{"formula": "HOSeY(010) slab", "sg": "P21/m, monoclinic", "case": "13.8 Å thick", "xc": "r²SCAN+D3(BJ)", "valence band maximum below the vacuum level [eV]": 5.05}
{"formula": "CuIn3 intermetallic", "sg": "P21/m, monoclinic", "case": "(110) surface, 10.6 Å thick", "xc": "DFT-r2SCAN", "remark": "doubtful", "density of states within about 0.2 eV of the Fermi energy [states/eV per atom]": 0.362}
{"formula": "Ca3Pd4Bi2 intermetallic", "sg": "C2/m, monoclinic", "xc": "r²SCAN+SOC", "ΔHf [eV/atom]": -0.68}
{"formula": "Mg4NiCu intermetallic", "sg": "P4/mcc, tetragonal", "case": "(101) surface, 8.0 Å thick", "xc": "DFT-HSE06", "E_vac − EF [eV]": 3.68}
{"formula": "indium gallium phosphide InGa6P7", "sg": "Imm2, orthorhombic", "case": "neutral V(P) center (site 1 of 4), 28-atom supercell, referenced to the pure elements", "xc": "BEEF-vdW", "remark": "doubtful: it includes the strain energy of another functional's geometry", "formation enthalpy [eV]": 3.03}
{"formula": "delafossite AlCuO2", "sg": "R-3m, rhombohedral", "case": "Sb(Cu) center, 1 in every 13 substituted", "xc": "vdW-DF-cx", "total magnetic moment per cell [μ_B]": 1.999, "highest spin magnetic moment among all atomic sites [μ_B]": 0.326}
{"formula": "lead cadmium zinc selenide PbCdZn2Se4", "sg": "I-4, tetragonal", "case": "(100) surface, 15.3 Å thick", "xc": "HISS", "electron affinity χ [eV]": 3.43}
{"formula": "GeSeSnTe(11-20) slab", "sg": "R3m, rhombohedral", "case": "6.3 Å thick", "xc": "WC", "valence band maximum below the vacuum level [eV]": 4.85}
{"formula": "CaPt4Ge2", "sg": "P42/mnm", "case": "(001) surface, 7.9 Å film", "xc": "DFT-r2SCAN", "surface energy σ [J/m²]": 1.42}
{"formula": "BiS2Sc4Te", "sg": "Pmmm, orthorhombic", "xc": "vdW-DF-cx", "remark": "doubtful: it includes the strain energy of another functional's geometry", "mixing energy relative to Sc4BiS3 and Sc4BiTe3 in the Pmmm structure [meV atom⁻¹]": 127.6}
{"formula": "Cd3SeTe3Zn", "sg": "Pmm2, orthorhombic", "case": "Ga(Cd) center (next to 1 Se and 3 Te), 1 in every 12 substituted", "xc": "CAM-B3LYP", "remark": "doubtful", "total magnetic moment per cell [μ_B]": 1}
{"formula": "Sc4Si3", "sg": "I-43d", "case": "As substituting for Si, 1 in 12", "xc": "DFT-PBEsol", "substitution energy [eV]": -1.27}